First-principles data

the gas-phase abstraction IrH(CO)4 + H → Ir(CO)4 + H2 | CCSD(T)//ωB97X-D3(BJ) (remark: the same calculation in ωB97M-V missed its lab check on transition metals' reaction enthalpies; strong spin-orbit coupling is left out) | ΔH_rxn at 298 K: -123.1 kJ/mol
gas-phase reaction Si(CH3)3(OCH(CH2N(CH3)2)(CH3)) → CH3N(CH3)CH2C(CH3)O + SiH(CH3)3 | PBE0-D3(BJ) (remark: not checked against measurements) | enthalpy of reaction at 298 K: 160.1 kJ/mol | Δ_rS(298 K, 1 bar): 188 J/(mol K)
gas-phase reaction MoCl5 + H2O → MoCl4(OH) + HCl | ωB97M-V//PBE0-D3(BJ) (remark: not checked against measurements) | enthalpy of reaction at 298 K: -8.2 kJ/mol | ΔG (298 K, 1 bar): -11 kJ/mol | ΔG (500 K, 1 bar): -14 kJ/mol | ΔG (700 K, 1 bar): -16 kJ/mol
the gas-phase reaction cymene → cyclo[C(C(CH3)2)CHCHC(CH3)CHCH] + H, cymene: p-cymene | rev-vdW-DF2//PBE0-D3(BJ) (remark: not checked against measurements) | enthalpy of reaction at 298 K: 348.0 kJ/mol